Computed values

1. CsCuCl3 [#14]: r2SCAN+rVV10 crystal density 3.63 g/cm3, formation energy with respect to competing phases 38 meV per atom, atomization energy per atom 3.21 eV/atom
2. MnGeF8 [#15]: r2SCAN+U crystal density 3.92 g/cm3, formation energy with respect to competing phases -1 meV per atom
3. CoCl2 [#227]: r2SCAN+U crystal density 3.35 g/cm3, formation energy with respect to competing phases 12 meV per atom [expt.: CoCl2 (hexagonal, R-3m): density 3.36 g/cm³ (298 K)]
4. TiVO3 [R3c]: PBE+U crystal density 4.56 g/cm3
5. PtGaAl [F-43m]: DFT (PBEsol) crystal density 9.42 g/cm3, DOS at the Fermi level 0.38 per eV per atom
6. BiXeF7 [P21/m]: r2SCAN meta-GGA crystal density 4.09 g/cm3, formation energy with respect to competing phases 46 meV per atom, atomization energy per atom 2.43 eV/atom
7. PrAlSi2 [#164]: r2SCAN meta-GGA crystal density 4.39 g/cm3, formation energy with respect to competing phases 27 meV per atom, DOS at the Fermi level 0.26 per eV per atom
8. Zr2Cu3Al3 [#229]: r2SCAN meta-GGA crystal density 5.89 g/cm3, formation energy with respect to competing phases 161 meV per atom, atomization energy per atom 4.53 eV/atom, DOS at the Fermi level 0.62 per eV per atom